Simulation summary

Compound	Symmetry	Case	expt.	Theory	Remark	Result
tetragonal BaO$_6$SrTi$_2$	P4/mmm	at p = 6 GPa	-	PBE	doubtful	hole mass (harmonic mean over directions) 1.139 m_e
rhombohedral GeO$_3$Zn	R3c	in the ZnSnO$_3$ lattice	-	r²SCAN	doubtful	hole mass (harmonic mean over directions) 2.611 m_e
hexagonal CFKO$_3$Sr	P$\bar{6}$m2	[0001] axis strained uniaxially by +4.5%	-	PBEsol	doubtful	hole mass (harmonic mean over directions) 1.747 m_e
vacancy-ordered double perovskite Cl$_6$Cs$_2$Ti	-	-	-	PBE	doubtful	hole mass (harmonic mean over directions) 2.597 m_e
trigonal Se	P3121	+2% biaxial strain in the (0001) plane	unstrained Se (trigonal, P3121): hole mass = 1.4 m_e (density-of-states)	r²SCAN+D3(BJ)	-	hole mass (harmonic mean over directions) 0.430 m_e; energy relative to the unstrained cell 1.246 meV/atom; mean in-plane stress, positive in tension 0.356 GPa
trigonal CdMnS$_2$	P$\bar{3}$m1	-	-	PBE	not the ground state; doubtful	hole mass (harmonic mean over directions) 0.642 m_e
monoclinic ordered Sc$_{0.5}$In$_{0.5}$N	C2/m	+4.5% equibiaxial strain in (001)	-	r²SCAN	-	hole mass (harmonic mean over directions) 0.602 m_e; mean in-plane stress, positive in tension 11.74 GPa
orthorhombic Mg$_2$Se$_3$Sn	Immm	-	-	r²SCAN	-	hole mass (harmonic mean over directions) 0.219 m_e; shear modulus (Hill average) 34.17 GPa; Young's modulus (Hill average) 86.15 GPa; Poisson's ratio (Hill average) 0.260; longitudinal speed of sound in a polycrystal 4.667 km/s